Simulation summary

Q: What does vdW-DF-cx give for the $\mathrm{P_{S}}$ defect in AlSCl in C2/m (substituted fraction x = 1/12)?
A: The net spin moment of the cell is 1 μB and the largest spin moment on one atom is 0.595 μB.

Q: What does DFT (LDA) give for the $\mathrm{Pt_{Zn}}$ defect in zinc telluride in F$\bar{4}$3m (substituted fraction x = 1/16) (remark: doubtful: the moment doesn't fit the electron count, so bands are partly filled on this k-mesh)?
A: The net spin moment of the cell is 0.810 μB and the largest spin moment on one atom is 0.261 μB.

Task: estimate the DFT-PBEsol result for Pb substituting for Cu in CuCrO2 in Cmcm (1 in 8) (remark: doubtful).
Answer: net spin moment of the cell 0.000 μB and largest spin moment on one atom 2.330 μB

Q: What does DFT (r2SCAN) give for the $\mathrm{Na_{Sr}}$ defect (site 2 of 2) in α-strontium metasilicate in C2/c (substituted fraction x = 1/6)?
A: The net spin moment of the cell is 1 μB and the largest spin moment on one atom is 0.106 μB.

Q: What does DFT-PBEsol give for the $\mathrm{P_{Se}}$ defect in Be$_{3}$ZnS$_{3}$Se in R3m (substituted fraction x = 1/4) (remark: doubtful: the moment doesn't fit the electron count, so bands are partly filled on this k-mesh)?
A: The net spin moment of the cell is 0.556 μB and the largest spin moment on one atom is 0.106 μB.

Q: What does MS1 give for Ag substituting for Si (site 2 of 3) in orthorhombic BaSi2 in Pnma (1 in 16)?
A: The net spin moment of the cell is 0.999 μB and the largest spin moment on one atom is 0.074 μB.

Q: What does DFT (r2SCAN) give for the $\mathrm{Rh_{Hg}}$ defect in mercury(II) telluride in F$\bar{4}$3m (substituted fraction x = 1/16) (remark: doubtful)?
A: The net spin moment of the cell is 1 μB and the largest spin moment on one atom is 0.566 μB.

Task: estimate the BEEF-vdW result for the neutral $\mathrm{O_{i}}$ defect in BaMnS$_{2}$O$_{8}$ in P321 (36-atom simulation cell).
Answer: net spin moment of the cell 15 μB and largest spin moment on one atom 4.560 μB